[RPBE on r2SCAN+rVV10 geometries] one Mn atom on free-standing pristine monolayer 1T-TiS2 (remark: the same calculation in r2SCAN+rVV10 missed its lab check): Eb at the lowest-energy site, relative to the free atom (positive = bound) = 3.02 eV, ETS (through-sheet penetration, free atom = 0) = -1.00 eV
[r²SCAN] Mo (Im-3m), interstitial H paired with Ti substituting for Mo, supercell of 108 sites, pair distance 3.61 Å, 1 shared host neighbour, H with 4 neighbouring Mo (remark: not checked against measurements): binding energy of the complex (positive if association is favoured) = 0.034 eV
[HSE06+rVV10 on r2SCAN+rVV10 geometries] Ni adatom on suspended graphene with a double vacancy in which 4 of the edge carbons are substituted by O (remark: the same calculation in r2SCAN+rVV10 missed its lab check): Eb at the lowest-energy site, relative to the free atom (positive = bound) = 1.23 eV, lowest-energy-site energy with respect to an adatom on the pristine monolayer = -0.66 eV
[RPBE on r2SCAN+rVV10 geometries] one V atom on free-standing monolayer 1H-MoS2 with two neighbouring empty S columns (remark: the same calculation in r2SCAN+rVV10 missed its lab check): Eb at the lowest-energy site, relative to the free atom (positive = bound) = 4.36 eV, ETS (through-sheet penetration, free atom = 0) = -2.41 eV, lowest-energy-site energy with respect to an adatom on the pristine monolayer = -2.35 eV, ETS for penetration vs. adatom on the pristine sheet = -0.39 eV
[rev-vdW-DF2 on r2SCAN+rVV10 geometries] one Fe atom on free-standing monolayer 1H-MoS2 with two neighbouring empty S columns (remark: the same calculation in r2SCAN+rVV10 missed its lab check): Eb at the lowest-energy site, relative to the free atom (positive = bound) = 4.14 eV, ETS (through-sheet penetration, free atom = 0) = -2.64 eV, lowest-energy-site energy with respect to an adatom on the pristine monolayer = -1.85 eV, ETS for penetration vs. adatom on the pristine sheet = -0.35 eV
[rev-vdW-DF2] one Bi atom on free-standing monolayer 1H-TaS2 with one S vacancy in the upper face (remark: the same calculation in r2SCAN+rVV10 missed its lab check): Eb at the lowest-energy site, relative to the free atom (positive = bound) = 2.86 eV, ETS (through-sheet penetration, free atom = 0) = 2.08 eV, energy at the most stable site relative to bulk Bi = -0.07 eV, energy relative to bulk Bi at the transition state for passing through = 4.86 eV, lowest-energy-site energy with respect to an adatom on the pristine monolayer = -0.48 eV, ETS for penetration vs. adatom on the pristine sheet = 4.45 eV
[r2SCAN+rVV10] single Li atom on suspended 1H-MoS2 monolayer with a nearest opposite-face pair of S vacancies at 4% biaxial tension (remark: this method missed its lab check): Eb at the lowest-energy site, relative to the free atom (positive = bound) = 2.95 eV, ETS (through-sheet penetration, free atom = 0) = -0.38 eV, energy at the most stable site relative to bulk Li = -1.33 eV, energy relative to bulk Li at the transition state for passing through = 1.24 eV, lowest-energy-site energy with respect to an adatom on the pristine monolayer = -0.42 eV, ETS for penetration vs. adatom on the pristine sheet = 2.15 eV
[PBEsol on rescaled r2SCAN geometries] Cu (Fm-3m), interstitial O paired with Cl substituting for Cu, 108-site cell, 3.02 Å separation, no common host neighbours, O with 6 Cu neighbours (remark: not checked against measurements): binding energy of the complex (positive if association is favoured) = 0.380 eV
[RPBE on rescaled r2SCAN geometries] Al (Fm-3m), N_i-S_Al defect pair (S off-center), supercell, N_sites = 108 (remark: not checked against measurements; takes r2SCAN's k-mesh correction, which is too large for this functional; may include binding to the vacancy beside S): E_bind for the most energetically favourable geometry found (positive if bound) = 0.386 eV
[r2SCAN+rVV10] single Au atom on suspended graphene with a hexavacancy (one C6 ring missing) whose 6 rim atoms are each saturated with one F (remark: this method missed its lab check; a lower state that displaces an atom of the sheet isn't counted): Eb at the lowest-energy site, relative to the free atom (positive = bound) = 0.58 eV, energy at the most stable site relative to bulk Au = 3.24 eV, lowest-energy-site energy with respect to an adatom on the pristine monolayer = -0.07 eV
[HSE06+rVV10 on r2SCAN+rVV10 geometries] individual Zn atom on a free-standing 1H-MoS2 membrane with a single-atom Mo vacancy (remark: the same calculation in r2SCAN+rVV10 missed its lab check): Eb at the lowest-energy site, relative to the free atom (positive = bound) = 4.20 eV, lowest-energy-site energy with respect to an adatom on the pristine monolayer = -3.99 eV
[RPBE on rescaled r2SCAN geometries] Ir (Fm-3m), O-O pair (O off-centre on a vacant Ir site), 108-site supercell, 5.82 Å apart, on lattice sites 4.72 Å apart, sharing no host neighbours, each O beside 3 Ir (remark: the same calculation in r2SCAN missed its lab check on indium's pairs in Cu and Ag; may include binding to the vacancy beside O; the interaction reaches far, so further shells and periodic images may matter): binding energy of the complex (positive if association is favoured) = 0.075 eV
[RPBE on r2SCAN+rVV10 geometries] individual V atom on a free-standing 1H-WSe2 membrane with a single-atom W vacancy (remark: the same calculation in r2SCAN+rVV10 missed its lab check): Eb at the lowest-energy site, relative to the free atom (positive = bound) = 10.15 eV, ETS (through-sheet penetration, free atom = 0) = -4.02 eV, lowest-energy-site energy with respect to an adatom on the pristine monolayer = -9.00 eV, ETS for penetration vs. adatom on the pristine sheet = -2.87 eV
[rev-vdW-DF2 on r2SCAN+rVV10 geometries] single Ti atom on freestanding pristine graphene (remark: the same calculation in r2SCAN+rVV10 missed its lab check): Eb at the lowest-energy site, relative to the free atom (positive = bound) = 1.76 eV, ETS (through-sheet penetration, free atom = 0) = 4.52 eV
[RPBE-D3(0) on r2SCAN+rVV10 geometries] one bromine atom on suspended monolayer 1H-WS2 with a single top-side sulfur vacancy (remark: barely checked against measurements): Eb (most stable site, vs. free atom, positive when bound) = 1.97 eV, energy relative to ½ Br2 (at its deepest site) = -0.86 eV
[RPBE on r2SCAN+rVV10 geometries] single Sb atom on suspended single-layer 1T-PtS2 with one V_S in the top face (remark: the same calculation in r2SCAN+rVV10 missed its lab check; may not be converged): Eb at the lowest-energy site, relative to the free atom (positive = bound) = 2.42 eV, ETS (through-sheet penetration, free atom = 0) = 0.24 eV, lowest-energy-site energy with respect to an adatom on the pristine monolayer = -2.14 eV, ETS for penetration vs. adatom on the pristine sheet = 0.52 eV
[rev-vdW-DF2 on r2SCAN+rVV10 geometries] Ga adatom on free-standing 1H-MoS2 monolayer with a θ = 21.8° 5-7 tilt GB featuring S-S bonds (remark: the same calculation in r2SCAN+rVV10 missed its lab check): Eb at the lowest-energy site, relative to the free atom (positive = bound) = 2.38 eV, ETS (through-sheet penetration, free atom = 0) = -1.02 eV, lowest-energy-site energy with respect to an adatom on the pristine monolayer = -1.06 eV, ETS for penetration vs. adatom on the pristine sheet = 0.30 eV
[HSE06+rVV10 on r2SCAN+rVV10 geometries] one Sb atom on free-standing monolayer 1H-MoS2 with Nb in place of one Mo (remark: the same calculation in r2SCAN+rVV10 missed its lab check): Eb at the lowest-energy site, relative to the free atom (positive = bound) = 1.59 eV, ETS (through-sheet penetration, free atom = 0) = 4.54 eV, lowest-energy-site energy with respect to an adatom on the pristine monolayer = -1.29 eV, ETS for penetration vs. adatom on the pristine sheet = 4.84 eV
[rev-vdW-DF2 on r2SCAN+rVV10 geometries] one W atom on free-standing monolayer 1T-SnS2 with one S vacancy in the upper face (remark: the same calculation in r2SCAN+rVV10 missed its lab check; may not be converged): Eb at the lowest-energy site, relative to the free atom (positive = bound) = 8.80 eV, ETS (through-sheet penetration, free atom = 0) = -5.41 eV, lowest-energy-site energy with respect to an adatom on the pristine monolayer = -2.40 eV, ETS for penetration vs. adatom on the pristine sheet = 0.99 eV
[HSE06+rVV10 on r2SCAN+rVV10 geometries] one Rh atom on free-standing graphene with a divacancy whose 4 rim atoms are replaced by N (remark: the same calculation in r2SCAN+rVV10 missed its lab check): Eb at the lowest-energy site, relative to the free atom (positive = bound) = 6.90 eV, lowest-energy-site energy with respect to an adatom on the pristine monolayer = -5.63 eV
[r2SCAN+rVV10] one Co atom on free-standing pristine monolayer h-BN, at 4% biaxial tension (remark: this method missed its lab check): Eb at the lowest-energy site, relative to the free atom (positive = bound) = 0.91 eV, ETS (through-sheet penetration, free atom = 0) = 2.91 eV, energy at the most stable site relative to bulk Co = 3.98 eV, energy relative to bulk Co at the transition state for passing through = 7.81 eV
[HSE06+rVV10 on r2SCAN+rVV10 geometries] single Pd atom on suspended h-BN monolayer with a tetravacancy centred on one N whose 6 edge atoms are each terminated by one H (remark: the same calculation in r2SCAN+rVV10 missed its lab check): Eb at the lowest-energy site, relative to the free atom (positive = bound) = 1.01 eV, ETS (through-sheet penetration, free atom = 0) = -0.38 eV, lowest-energy-site energy with respect to an adatom on the pristine monolayer = -0.02 eV, ETS for penetration vs. adatom on the pristine sheet = 0.61 eV
[r2SCAN+rVV10] one Cr atom on free-standing monolayer 1H-MoSe2 with one Mo vacancy (remark: this method missed its lab check): Eb at the lowest-energy site, relative to the free atom (positive = bound) = 8.89 eV, energy at the most stable site relative to bulk Cr = -5.14 eV, lowest-energy-site energy with respect to an adatom on the pristine monolayer = -7.73 eV
[HSE06+rVV10 on r2SCAN+rVV10 geometries] one Zr atom on defect-free freestanding single-layer 1T-PtSe2 (remark: the same calculation in r2SCAN+rVV10 missed its lab check): Eb at the lowest-energy site, relative to the free atom (positive = bound) = 7.49 eV, ETS (through-sheet penetration, free atom = 0) = -3.62 eV
[r2SCAN+rVV10] one Au atom on defect-free freestanding single-layer 1T-PtSe2 (remark: this method missed its lab check): Eb at the lowest-energy site, relative to the free atom (positive = bound) = 1.54 eV, ETS (through-sheet penetration, free atom = 0) = 0.80 eV, energy at the most stable site relative to bulk Au = 2.28 eV, energy relative to bulk Au at the transition state for passing through = 4.62 eV
[RPBE on r2SCAN+rVV10 geometries] single Ir atom on suspended single-layer 1T-PtS2 with one V_S in the top face (remark: the same calculation in r2SCAN+rVV10 missed its lab check): Eb at the lowest-energy site, relative to the free atom (positive = bound) = 4.18 eV, ETS (through-sheet penetration, free atom = 0) = -2.08 eV, lowest-energy-site energy with respect to an adatom on the pristine monolayer = -1.30 eV, ETS for penetration vs. adatom on the pristine sheet = 0.80 eV
[HSE06+rVV10 on r2SCAN+rVV10 geometries] one Cr atom on free-standing monolayer h-BN with a divacancy (remark: the same calculation in r2SCAN+rVV10 missed its lab check): Eb at the lowest-energy site, relative to the free atom (positive = bound) = 6.65 eV, ETS (through-sheet penetration, free atom = 0) = -6.46 eV, lowest-energy-site energy with respect to an adatom on the pristine monolayer = -6.46 eV, ETS for penetration vs. adatom on the pristine sheet = -6.27 eV
[RPBE on r2SCAN+rVV10 geometries] single Ti atom on suspended 1H-MoS2 monolayer with a nearest opposite-face pair of S vacancies at 4% biaxial tension (remark: the same calculation in r2SCAN+rVV10 missed its lab check): Eb at the lowest-energy site, relative to the free atom (positive = bound) = 5.00 eV, ETS (through-sheet penetration, free atom = 0) = -2.91 eV, lowest-energy-site energy with respect to an adatom on the pristine monolayer = -2.72 eV, ETS for penetration vs. adatom on the pristine sheet = -0.63 eV
[r2SCAN+rVV10] one Mo atom on free-standing monolayer 1H-MoSe2 with a vacancy of one Mo and three of its Se neighbours (cut from the upper face) (remark: this method missed its lab check): Eb at the lowest-energy site, relative to the free atom (positive = bound) = 6.43 eV, energy at the most stable site relative to bulk Mo = -0.44 eV, lowest-energy-site energy with respect to an adatom on the pristine monolayer = -5.47 eV
[r2SCAN+rVV10 on rev-vdW-DF2 geometries] Zr adatom on a free-standing 1H-NbS2 monolayer containing a single top-layer S vacancy (remark: this method missed its lab check; noisy, as this method makes the sheet falsely magnetic): Eb at the lowest-energy site, relative to the free atom (positive = bound) = 7.06 eV, ETS (through-sheet penetration, free atom = 0) = -4.82 eV, lowest-energy-site energy with respect to an adatom on the pristine monolayer = 0.22 eV, ETS for penetration vs. adatom on the pristine sheet = 2.46 eV
[HSE06+rVV10 on r2SCAN+rVV10 geometries] Ca/1H-WS2 free-standing monolayer with a four-S vacancy cluster made of two adjacent empty columns (one Ca atom) (remark: the same calculation in r2SCAN+rVV10 missed its lab check): Eb at the lowest-energy site, relative to the free atom (positive = bound) = 3.95 eV, ETS (through-sheet penetration, free atom = 0) = 0.11 eV, lowest-energy-site energy with respect to an adatom on the pristine monolayer = -2.99 eV, ETS for penetration vs. adatom on the pristine sheet = 1.07 eV
[rev-vdW-DF2 on r2SCAN+rVV10 geometries] one Y atom on free-standing monolayer 1T-PtSe2 with one Se vacancy in the upper face (remark: the same calculation in r2SCAN+rVV10 missed its lab check; a lower state that displaces an atom of the sheet isn't counted): Eb at the lowest-energy site, relative to the free atom (positive = bound) = 6.30 eV, lowest-energy-site energy with respect to an adatom on the pristine monolayer = -2.03 eV